Simulation summary

With PET-OMat-S (machine-learned potential), we obtain for BaAg5 (space group F-43m, No. 216) a speed of sound (longitudinal, polycrystalline) of 2.734 km/s, a polycrystalline shear wave velocity of 0.906 km/s and a θ_D from elastic constants of 108.5 K. Calculations on MgCd5HfO8 (space group Immm, No. 71) with GGA-PBEsol yield a speed of sound (longitudinal, polycrystalline) of 4.997 km/s, a polycrystalline shear wave velocity of 2.485 km/s and a θ_D from elastic constants of 351.5 K. Calculations on MgCu2Ga (space group Fm-3m, No. 225) with PET-OMAD-S (machine-learned potential) yield a speed of sound (longitudinal, polycrystalline) of 4.338 km/s, a polycrystalline shear wave velocity of 1.937 km/s and a θ_D from elastic constants of 272.2 K. With GGA-PBEsol, we obtain for InAl2AsPSb (space group C2, No. 5) a speed of sound (longitudinal, polycrystalline) of 4.965 km/s, a polycrystalline shear wave velocity of 2.713 km/s and a θ_D from elastic constants of 306.1 K. With GGA-PBEsol, we obtain for Mg2Sb2S4BrCl (space group Cm) a speed of sound (longitudinal, polycrystalline) of 4.233 km/s, a polycrystalline shear wave velocity of 2.490 km/s and a θ_D from elastic constants of 291.8 K. With MACE-MPA-0 (machine-learned potential), we obtain for Ni7Zn (space group Fm-3m, No. 225) a speed of sound (longitudinal, polycrystalline) of 5.795 km/s, a polycrystalline shear wave velocity of 3.037 km/s and a θ_D from elastic constants of 452.7 K. Calculations on Pd7Au (space group Fm-3m, No. 225) with PET-MAD-S 1.6 (machine-learned potential) yield a speed of sound (longitudinal, polycrystalline) of 4.058 km/s, a polycrystalline shear wave velocity of 1.709 km/s and a θ_D from elastic constants of 231.8 K. With GGA-PBEsol, we obtain for B2 ScIr a speed of sound (longitudinal, polycrystalline) of 4.615 km/s, a polycrystalline shear wave velocity of 2.142 km/s and a θ_D from elastic constants of 283.5 K. With DFT-LDA, we obtain for half-Heusler LiAlGe a speed of sound (longitudinal, polycrystalline) of 6.271 km/s, a polycrystalline shear wave velocity of 3.942 km/s and a θ_D from elastic constants of 502.5 K. With PET-OMAD-S (machine-learned potential), we obtain for HgY (space group Pm-3m, No. 221) a speed of sound (longitudinal, polycrystalline) of 3.241 km/s, a polycrystalline shear wave velocity of 1.651 km/s and a θ_D from elastic constants of 189.5 K. Calculations on Sn6SiO8 (space group F-43m, No. 216) with MACE-MPA-0 (machine-learned potential) yield a speed of sound (longitudinal, polycrystalline) of 2.808 km/s, a polycrystalline shear wave velocity of 1.477 km/s and a θ_D from elastic constants of 184.2 K. With GGA-PBEsol, we obtain for ordered Mg0.25Cd0.5Zn0.25Se (space group Cm, No. 8) a speed of sound (longitudinal, polycrystalline) of 3.873 km/s, a polycrystalline shear wave velocity of 1.835 km/s and a θ_D from elastic constants of 207.1 K. Calculations on ordered Cs0.5Rb0.5VP2 (space group F-43m, No. 216) with PET-MAD-S 1.6 (machine-learned potential) yield a speed of sound (longitudinal, polycrystalline) of 4.194 km/s, a polycrystalline shear wave velocity of 0.754 km/s and a θ_D from elastic constants of 80.63 K. Calculations on ordered Sr0.5Ca0.5PtGeSi2 (space group Amm2, No. 38) with GGA-PBEsol yield a speed of sound (longitudinal, polycrystalline) of 4.814 km/s, a polycrystalline shear wave velocity of 2.517 km/s and a θ_D from elastic constants of 316.9 K. Calculations on Ca2Zn3Al (space group Cm) with GGA-PBEsol yield a speed of sound (longitudinal, polycrystalline) of 4.832 km/s, a polycrystalline shear wave velocity of 2.806 km/s and a θ_D from elastic constants of 338.3 K. With PET-OMat-S (machine-learned potential), we obtain for Ta3W5 (space group Im-3m, No. 229) a speed of sound (longitudinal, polycrystalline) of 4.508 km/s, a polycrystalline shear wave velocity of 2.174 km/s and a θ_D from elastic constants of 283.9 K. With GGA-PBEsol, we obtain for V8NiPd3 (space group C2/m, No. 12) a speed of sound (longitudinal, polycrystalline) of 5.974 km/s, a polycrystalline shear wave velocity of 2.734 km/s and a θ_D from elastic constants of 389.1 K. With PET-OMat-S (machine-learned potential), we obtain for Ti3Mo5 (space group Im-3m, No. 229) a speed of sound (longitudinal, polycrystalline) of 4.979 km/s, a polycrystalline shear wave velocity of 1.264 km/s and a θ_D from elastic constants of 171.4 K. Calculations on ZrZnCoAl (space group F-43m, No. 216) with GGA-PBEsol yield a speed of sound (longitudinal, polycrystalline) of 5.580 km/s, a polycrystalline shear wave velocity of 2.688 km/s and a θ_D from elastic constants of 369.0 K. With r²SCAN, we obtain for Y2Fe4Si3Ge (space group Amm2) a speed of sound (longitudinal, polycrystalline) of 6.531 km/s, a polycrystalline shear wave velocity of 3.778 km/s and a θ_D from elastic constants of 506.4 K. With GGA-PBEsol, we obtain for GaNbO4 (space group I-4, No. 82) (remark: doubtful) a speed of sound (longitudinal, polycrystalline) of 5.633 km/s. Calculations on Sc3Ir3Rh3Al2Ga (space group Imm2, No. 44) with GGA-PBEsol yield a speed of sound (longitudinal, polycrystalline) of 5.531 km/s, a polycrystalline shear wave velocity of 3.043 km/s and a θ_D from elastic constants of 412.7 K. Calculations on ordered Sr2SnSi1.5Ge0.5 (space group Cm, No. 8) with GGA-PBEsol yield a speed of sound (longitudinal, polycrystalline) of 4.299 km/s, a polycrystalline shear wave velocity of 2.527 km/s and a θ_D from elastic constants of 280.2 K. Calculations on BeHgS2 (space group Pmn21) with GGA-PBEsol yield a speed of sound (longitudinal, polycrystalline) of 4.363 km/s, a polycrystalline shear wave velocity of 2.307 km/s and a θ_D from elastic constants of 288.9 K.